First-principles data

According to r2SCAN, Ti3Ta5C4 [P3m1] (ε_biax = -1% in the (0001) plane) has a computed E_g of 0.00 eV.
At the TPSS level, Co4PtGe [P-6m2] shows a computed E_g of 0.00 eV.
As measured, unstrained AgTe3 (phase not stated) has a band gap of 0 eV (a metal, no gap). According to PBE, AgTe3 [Im-3m] (+1.5% uniaxial strain parallel to [111]) has a computed E_g of 0.00 eV.
According to PBEsol, Cu3HgC [Pm-3m] (+2.4% biaxial strain parallel to (001), zero out-of-plane strain) has a computed E_g of 0.00 eV.
At the HSE06+D3(BJ) level, CuPt-ordered In2PAs shows a computed E_g of 0.85 eV.
According to HSE06@PBE, CuPt-ordered GaAlAs2 (-4.5% axial strain along [0001] at fixed cross-section) has a computed E_g of 1.30 eV.
Measurements on HfTiO4 (orthorhombic, Pbcn) find an optical gap of 3.42 eV (film, annealed, indirect allowed transition, XPS Hf:Ti 0.38:0.62, optical absorption). According to GW (G0W0 from LDA), HfTiO4 [P4/mmm] has a computed E_g of 2.79 eV.
When ZnO (phase not stated) is measured, the band gap is 3.2 eV (probably optical gap). According to HSE06@PBE, ZnO [P42/mnm] has a computed E_g of 2.54 eV.
According to GW (G0W0 from PBEsol), CaTiO2S [P4/mmm] has a computed E_g of 1.98 eV.
At the PBE0@PBE level, SnGeO4 [P21/c] shows a computed E_g of 3.16 eV.
In the lab, LiBiO3 (Pccn) shows an optical gap of 1.8 eV (diffuse reflectance). At the PBE level, LiBiO3 [R-3] shows a computed E_g of 1.14 eV.
In experiments on GaN (F-43m), the band gap is 3.3 eV (cubic). According to optB88-vdW, beta-GaN has a computed E_g of 1.56 eV.